At the r²SCAN level, SrPd5Ga2 (space group Immm) (+2.4% (100) biaxial strain) shows an average DOS within approximately ±0.2 eV of the Fermi level of 0.302 states/eV per atom, an E(ε) − E(0) of 10.68 meV per atom and a mean in-plane normal stress in the tension-positive convention of 3.756 GPa.